First-principles data

Formula, Case, Method, Remark, E(adsorbed products) − E(separated reactants) [eV]
a-HfO₂ slab with 6.7 surface OH per nm², "reaction SiCl4 → SiCl3* + Cl*, cell footprint 1.19 nm²", optB88-vdW//r²SCAN+rVV10, not checked against measurements; one patch of a glass that a learned potential made, -1.13